rev-vdW-DF2 predicts that Ru(EtCp)2 adsorbed on Ru(0001) precovered with 1.3 (EtCp) per nm² (surface cell area 1.59 nm²) has a shortest C-Ru distance (adsorbate C, surface Ru) of 2.36 Å, a shortest H-Ru distance (adsorbate H, surface Ru) of 1.96 Å, a maximum C-C bond length within the adsorbate of 1.53 Å, a length of the longest Ru-C bond within the adsorbed species of 2.25 Å and an intramolecular C–H bond length of the adsorbed species of 1.15 Å.